Computed values

ZB indium monophosphide, indium-vacancy-assisted migration of indium-site calcium, path: the lowest for long-range travel, charge -4; r²SCAN (remark: the pair may not be bound); migration energy ΔE<sub>m</sub> 1.71 eV
gas-phase formation of Ta(OH)<sub>2</sub>I<sub>3</sub> and HI from Ta(OH)I<sub>4</sub> and H<sub>2</sub>O by protonolysis; transition-state theory with Eckart tunneling on ωB97M-V//ωB97X-D3(BJ) (remark: this method missed its lab check on rates); common logarithm of the high-pressure limiting rate coefficient in cm³ molecule⁻¹ s⁻¹ at 100 °C -14.7; common logarithm of the high-pressure limiting rate coefficient in cm³ molecule⁻¹ s⁻¹ at 200 °C -14.5; common logarithm of the high-pressure limiting rate coefficient in cm³ molecule⁻¹ s⁻¹ at 300 °C -14.4; common logarithm of the high-pressure limiting rate coefficient in cm³ molecule⁻¹ s⁻¹ at 400 °C -14.3
hexagonal gallium mononitride, (Si<sub>Ga</sub>–Sc<sub>Ga</sub>) defect complex, charge +1, atom: Si with 4 N at 1.75 to 1.79 Å, part of the defect; PBEsol ΔSCF on r2SCAN geometries (remark: such values missed their lab check; the frozen core may make Si's shifts 10 to 20% too large); Si 2p core-level shift with respect to Si_Ga in the +1 charge state -0.09 eV
amorphous gallium zinc oxide with an atomic Ga:Zn ratio of 2:1, Ga atom (bonded to 4 O; 3.80 Å from the defect) at an O vacancy holding one H (charge +1; as H on metal; the missing O was bonded to 2 Ga and 1 Zn; nearest metals Ga at 1.9 Å, Zn at 2.0 Å, Ga at 2.5 Å, Ga at 2.5 Å and Zn at 3.5 Å); HSE06 on r2SCAN geometries (remark: such values missed their lab check; a learned potential made the glass; includes a lasting rearrangement of the glass); ⁷¹Ga quadrupolar coupling constant C_Q 20.1 MHz
the first transition state in the aqueous cleavage of the Si-N bond of Si(OSiH3)3-NHSiH3 (a cluster model of silicon oxynitride) by two HF, 3 further explicit waters, etchant at 1 mol/L, its parts already together, associative path; at this point: Si-F forms; ωB97M-V/SMD//B3LYP-D4; WBI(Si–N_leaving) 0.54; IAO partial charge of the central Si 1.90 e; leaving N atom charge (IAO) -0.96 e; Wiberg bond order (WBO) of the forming silicon–fluorine bond 0.12
Ge dangling bond back-bonded to two Ge and one O near the HfO<sub>2</sub>/Ge(001) interface, 0.4 Å into the Ge from interface 2, the lower (001) face of Ge against HfO2, total charge +1, reaction: Ge-H → bare Ge + H in a nearby bond; HSE06 + transition-state theory with a kT/h prefactor (remark: one path at one site in one model; a route with other bond changes is lower; more than one step, with one saddle converged; a carrier stays in the bands, so the reacting atoms have another charge; not checked against measurements); log10 of the forward rate constant (s⁻¹) from the ZPE-corrected barrier at 125 °C -7.9; log10 of the forward rate constant (s⁻¹) from the ZPE-corrected barrier at 400 °C 0.8; log10(k<sub>rev</sub>/s⁻¹) with zero-point energy correction at 125 °C 7.2; log10(k<sub>rev</sub>/s⁻¹) with zero-point energy correction at 400 °C 9.7
SiMe3Cl adsorbed on α-quartz SiO2(10-10) with 7.6 vicinal silanols per nm², intact molecule, surface coverage 0.76 nm^-2; r2SCAN+rVV10; d<sub>min</sub>(H···Cl) for O-H···Cl hydrogen bonds donated by the surface 2.21 Å; largest adsorption-induced change in Si-Cl bond length 0.031 Å
diamond cubic elemental silicon, (Cl<sub>i</sub>–Se<sub>Si</sub>) defect complex, q = 0, S = 1/2, approximate Cs symmetry; r2SCAN on HSE06 geometries (remark: probably depends on the cell's size; sensitive to the k-mesh); total spin population on the Cl atoms 0.02 electrons; total spin population on the Se atoms 0.03 electrons; total spin population on the Si atoms 0.95 electrons
4-layer stack of MoSi2N4 in AbBcBbA CaAbAaC AbBcBbA BcCaCcB stacking, stacking sequence read from the bottom up, capital letters denote anions; r2SCAN+rVV10 (remark: not checked against measurements); proportion of the conduction-band-edge state localised in layer 1 from the bottom 0.00 %; proportion of the conduction-band-edge state localised in layer 2 from the bottom 0.00 %; proportion of the conduction-band-edge state localised in layer 3 from the bottom 0.00 %; proportion of the conduction-band-edge state localised in layer 4 from the bottom 100 %
(Ba, Ta) co-doped monoclinic HfO<sub>2</sub> (P21/c) with 3.12% Ba and 6.25% Ta on the cation sites, fully relaxed, single Hf<sub>29</sub>Ta<sub>2</sub>BaO<sub>64</sub> SQS; r²SCAN (remark: not checked against measurements); average high-frequency dielectric constant ε<sub>∞</sub> 4.62
adsorbate-free W<sub>2</sub>N(001) (tetragonal, β-Mo<sub>2</sub>N prototype), ordered monolayer of the thiol C18H38S (R-SH → RS* + ½ H2, R = octadecyl), grafting density 5.46 molecules/nm², 1 per simulation cell; BEEF-vdW on rev-vdW-DF2 geometries (remark: not checked against measurements; the uncoated surface has a lower, rebuilt form); average reaction energy per adsorbate (uncoated surface and gas as reference, negative = favourable) -2.88 eV
non-polar orthorhombic (Pbcn) HfO2 with Y on 6.25% of the cation sites and compensating vacancies on 1.56% of the O sites, clamped to the polar phase's (001) plane at -3% biaxial strain, in its own lowest orientation, one quasi-random Hf30Y2O63 cell; HSE06 on r2SCAN+rVV10 geometries (remark: not checked against measurements); energy difference from the polar Pca2_1 film, E − E<sub>film</sub>(Pca2_1) -41.2 meV per formula unit
bare α-Al<sub>2</sub>O<sub>3</sub> (0001) substrate, C atom (bonded to 3 H and C; one of 4 alike) of intact adsorbed SiH2(NEt2)2, adsorption density 0.73 nm⁻²; r2SCAN ΔSCF on r2SCAN+rVV10 geometries (remark: not checked against measurements; partly dissociated, with a bond stretched by over 18%); initial-state part of the C 1s shift (relative to C bonded to 3 H and C in gaseous SiH2(NEt2)2) 0.27 eV
cubic yttrium sesquioxide, (V<sub>O</sub>–Al<sub>Y</sub>) defect complex, charge +1, spin 1/2, on the Y site with 6 O at a mean 2.28 Å, about C1 symmetry, nucleus: Y with 5 O at 2.20 to 2.34 Å, 4.1 Å from the atom with the most spin; r2SCAN on HSE06 geometries; local spin population from Voronoi analysis 0.216 electrons
rutile tin(IV) oxide (P4<sub>2</sub>/mnm), Os<sub>Sn</sub>, charge +3, spin 1/2, about D2h symmetry, nucleus: Sn with 6 O at 2.03 to 2.23 Å, 3.8 Å from the atom with the most spin, mean of 4 alike; PBEsol on HSE06 geometries; local spin population from Voronoi analysis 0.002 electrons
amorphous In-Ga-Zn oxide (In:Ga:Zn = 1:4:1), O atom (bonded to 2 Ga and 1 Zn; 2.78 Å from the defect) at an O vacancy (charge +2; the missing O was bonded to 3 Ga; nearest metals Ga at 2.4 Å, Ga at 2.7 Å, Ga at 2.9 Å, Ga at 3.3 Å and Ga at 3.5 Å); HSE06 on r2SCAN geometries (remark: such values missed their lab check; a learned potential made the glass; the sign means little, as η is near 1); nuclear quadrupole coupling constant C_Q of ¹⁷O 4.30 MHz
CdI2-type hafnium(IV) sulfide, Pb<sub>Hf</sub>; DD-RSH-CAM (remark: a lower state may be missing); maximum stable charge state 0.00 e
(2×2) phase of fcc-site O on Ir(111) at 1/4 ML coverage, F atom (bonded to Ti, and to Ir of the surface; F-Ti 1.93 Å, F-surface Ir 2.14 Å) of intact adsorbed TiF4, adsorption density 0.98 nm⁻²; r2SCAN+rVV10 (remark: partly dissociated, with a bond stretched by over 18%; a bond of the surface opens); Δz above the uppermost heavy atom of the adsorbate-free surface 0.9 Å
hexagonal wurtzite Al<sub>0.86</sub>B<sub>0.14</sub>N(0001) slab between the N-terminated (111) surfaces of two VN electrodes shorted together, rock-salt VN contacts strained to fit a film 8 cation layers thick, ordered alloy with the less common cation in zigzag chains, single polarization domain; PBEsol on r2SCAN+rVV10 geometries (remark: the same calculation in HSE06 missed its lab check; an electrode reconstructed; an interface reacted; sensitive to spin); Schottky barrier for electrons Φ<sub>Bn</sub> (P away from the contact) 3.29 eV; n-type Schottky barrier with polarisation pointing towards the interface 3.10 eV; hole barrier Φ<sub>h</sub> at the interface with negative bound polarization charge 1.16 eV; hole Schottky barrier height with polarization pointing toward the interface 1.35 eV
amorphous indium gallium oxide with an atomic In:Ga ratio of 2:1, In atom (bonded to 6 O; 3.50 Å from the defect) at an O vacancy holding two H (charge 0; as two H on metals; the missing O was bonded to 1 In and 2 Ga; nearest metals Ga at 2.0 Å, Ga at 2.1 Å, In at 2.4 Å, In at 2.9 Å and Ga at 3.6 Å); HSE06 on r2SCAN geometries (remark: such values missed their lab check, which had only other elements; a learned potential made the glass); ¹¹⁵In quadrupolar coupling constant C_Q -240 MHz
orthorhombic Hf0.5Zr0.5O2(100) on amorphous Al2O3, Al atom (bonded to 5 O at 1.82 to 2.02 Å; 2.9 Å from the defect's centre; 2.3 Å into the amorphous Al2O3 from the interface) at interstitial O (charge 0; 4.1 Å into the amorphous Al2O3 from the interface) in a stack; r2SCAN ΔSCF on HSE06 geometries (remark: atoms' shifts narrowly missed their lab check; one small model of the interface; the alloy is an ordered stand-in; a lower structure may be missing; the frozen core made Al's shifts 12% off in test molecules); ΔBE(Al 2p) vs. the interior mean of defect-free amorphous Al<sub>2</sub>O<sub>3</sub> 0.51 eV
4-atom Fe cluster on the hydroxylated m-HfO<sub>2</sub> (-111) surface, with terminal and bridging OH coverages of 2.3 and 2.3 nm⁻², minimum-energy configuration found, non-reacted with the surface; rev-vdW-DF2 (remark: the same calculation in r2SCAN+rVV10 missed its lab check; may include a change of the surface itself; rests on an intact structure that is metastable against reacting with the surface); detachment energy of one atom to an isolated adatom 1.69 eV
the reaction cyclo[CH(SiI2)CHCHCHCH]* → cyclo[CH(SiI)CHCHCHCH]* + I* on Mo/Si-terminated tetragonal MoSi2(110); harmonic transition-state theory on RPBE//rev-vdW-DF2 (remark: the saddle has no imaginary mode on a rigid slab); decadic logarithm of the forward rate coefficient in s⁻¹ at 200 °C 5.0; decadic logarithm of the forward rate coefficient in s⁻¹ at 300 °C 6.3; decadic logarithm of the forward rate coefficient in s⁻¹ at 400 °C 7.2; log₁₀(k_−1/s⁻¹), reverse step, per site with θ = 1 for each reacting adsorbate, T = 300 °C 5.6
cobalt disilicide (Fm-3m), zinc diffusion via vacancies, on the Si sublattice, in a pair with one Si vacancy; PBEsol on r2SCAN geometries (remark: the same calculation in r2SCAN missed its lab check; a structure wasn't relaxed in its final electronic state; an upper bound); diffusion activation energy at constant vacancy concentration 1.30 eV
SiHN(C(CH<sub>3</sub>)(NCH<sub>3</sub>))(CH<sub>3</sub>)* → Me-amd* + SiH* over NiSi(010), Ni/Si termination, axes b < a < c, Me-amd: N,N'-dimethylacetamidinate; r2SCAN+rVV10//rev-vdW-DF2 (remark: the same calculation in rev-vdW-DF2 missed its lab check); energy barrier for the surface reaction from the adsorbed initial state 0.51 eV
aqueous-phase scission of the titanium–oxygen bond in Ti(OH)<sub>3</sub>-OTi(OH)<sub>3</sub> (a molecular model for TiO<sub>2</sub>) by the HF<sub>2</sub>⁻ ion, 3 additional explicit water molecules, 1 M etchant, pathway in which the metal first binds the incoming group; LC-ωPBE-D3(BJ)/SMD//B3LYP-D4 (remark: this method missed its lab check; the metal has fewer neighbors than in many solids, so may react far more easily than its film; the metal may hold too few waters; ωB97M-V's barriers on metals are below measured ones; forms with a further bridge, which can be much lower, were left out); activation free energy at 25 °C (largest rise from the reactants or any earlier minimum) 32.1 kJ mol⁻¹; log10(k<sub>Eyring</sub>/s⁻¹) per bond at 25 °C with 1 mol/L etchant 7.2
platinum dialuminide (Fm-3m), Re<sub>Pt</sub>, element-rich limits at μ<sub>i</sub> = μ<sub>i</sub>(pure element) or where a vacancy formation energy reaches zero, other compounds neglected; PBEsol on r2SCAN geometries (remark: not checked against measurements); solution energy of Re under Pt-rich conditions, relative to bulk Re 3.57 eV; solution energy of Re under Al-rich conditions, relative to bulk Re 0.97 eV
amorphous gallium zinc oxide with an atomic Ga:Zn ratio of 1:2, O atom (neighbours Zn at 1.93 Å (which has 4 O), Zn at 1.98 Å (4 O), Zn at 2.05 Å (5 O), Zn at 2.15 Å (4 O); 2.5 Å from the defect) at interstitial H (charge -1; as H on metal; nearest metals Zn at 1.6 Å, Zn at 1.7 Å, Zn at 2.0 Å, Zn at 2.7 Å and Zn at 3.4 Å); r²SCAN (remark: such values missed their lab check; a learned potential made the glass; usually not the lowest form at this charge); nuclear quadrupole coupling constant C_Q of ¹⁷O -3.07 MHz; quadrupole asymmetry parameter η 0.85
reaction Co(acac)2* → Co(acac)* + acac* on Co/Si-terminated CoSi(100) precovered with 14.1 Si per nm², 1.56 nm² cell, acac: acetylacetonate; RPBE//rev-vdW-DF2 (remark: the surface itself rearranges; an adsorbed state may be short-lived; DFT didn't follow the whole path; the reactant is unbound in this method, so this means little); energy barrier for the surface reaction from the adsorbed initial state 0.52 eV
amorphous indium gallium oxide with an atomic In:Ga ratio of 1:5, In atom (bonded to 4 O; 3.30 Å from the defect) at interstitial H (charge -1; as a hydroxyl; nearest metals Ga at 2.5 Å, Ga at 2.5 Å, Ga at 2.6 Å, Ga at 2.6 Å and Ga at 2.9 Å); HSE06 on r2SCAN geometries (remark: such values missed their lab check, which had only other elements; a learned potential made the glass; metals trap two of the electrons, and in HSE06 such forms are almost never as stable as charge +1; includes a lasting rearrangement of the glass); ¹¹⁵In quadrupolar coupling constant C_Q -240 MHz
polar o-phase (Pca21) Hf<sub>0.5</sub>Zr<sub>0.5</sub>O<sub>2</sub> (100) film with 6 layers of metal ions and vacuum on both sides, polar axis [001], Hf planes alternating with Zr planes, O → 2 Cl substitution at a coverage of 1 per 26 Å² on each surface; one-shot HSE06 on r2SCAN+rVV10 orbitals and geometries (remark: not checked against measurements; the bare film is only metastable); ΔE per O → 2 Cl exchange vs. the bare slab (HCl in, H<sub>2</sub>O out, negative if favorable) -0.684 eV; ΔIP vs. bare film (bulk VBM reference, mean of both surfaces) 0.68 eV
amorphous gallium zinc oxide with an atomic Ga:Zn ratio of 1:5, Zn atom (bonded to 4 O; 2.90 Å from the defect) at interstitial H (charge +1; as a hydroxyl; nearest metals Zn at 2.5 Å, Zn at 2.5 Å, Ga at 2.7 Å, Zn at 2.9 Å and Zn at 3.3 Å); LAK on r2SCAN geometries (remark: such values missed their lab check; a learned potential made the glass); electric quadrupole interaction constant C_Q(⁶⁷Zn) 25.5 MHz